Calculated properties

Sn₅C₄Ge [R3m]
functional: PET-MAD-S 1.6 (machine-learned potential)
lowest optical phonon at the zone centre (negative if imaginary): 40.47 cm⁻¹

TaCoCuAl [P4mm]
functional: DFT-PBE
lowest optical phonon at the zone centre (negative if imaginary): 129.8 cm⁻¹

AlPS4 [P-42c], +3% biaxial strain in the (001) plane
functional: PET-MAD-S 1.6+D3(BJ) (machine-learned potential)
lowest optical phonon at the zone centre (negative if imaginary): 70.56 cm⁻¹

copper(I) sulfide [Pn-3m]
functional: WC
lowest optical phonon at the zone centre (negative if imaginary): -37.16 cm⁻¹

CsBaI₃ [Pm-3m]
functional: AM05
lowest optical phonon at the zone centre (negative if imaginary): -29.66 cm⁻¹

Cu₂Br₃I [P-6m2]
functional: SevenNet-0 (machine-learned potential)
lowest optical phonon at the zone centre (negative if imaginary): 31.05 cm⁻¹

YGaInN₃ [P3m1]
functional: MACE-MPA-0 (machine-learned potential)
lowest optical phonon at the zone centre (negative if imaginary): 34.78 cm⁻¹

WAsO₅ [Pnma]
functional: SevenNet-l3i5 (machine-learned potential)
lowest optical phonon at the zone centre (negative if imaginary): -477.1 cm⁻¹

HfSnO₄ [P-4m2]
functional: DFT-PBE
lowest optical phonon at the zone centre (negative if imaginary): 82.59 cm⁻¹

ScRuCd2 [Fm-3m]
functional: DFT-PBE
lowest optical phonon at the zone centre (negative if imaginary): 102.9 cm⁻¹

tungsten phosphide [I4₁md]
functional: rev-vdW-DF2
lowest optical phonon at the zone centre (negative if imaginary): 112.3 cm⁻¹

Rb₂ZrWCl₆ [P-3m1]
functional: MACE-MPA-0 (machine-learned potential)
remark: doubtful: it relaxed to a cell whose proportions differ from the given one's by over 8%
lowest optical phonon at the zone centre (negative if imaginary): -43.13 cm⁻¹